Calculations on tetragonal As2 Pd1 Sr1 Zn1 in I-4m2 with MS2 (remark: doubtful: it includes the strain energy of another functional's geometry) yield a ΔE_f of -0.65 eV atom⁻¹. Calculations on orthorhombic Ag1 Au1 Cl5 F1 K2 in Fmm2 with BEEF-vdW (remark: doubtful: it includes the strain energy of another functional's geometry) yield a ΔE_f of -1.26 eV atom⁻¹.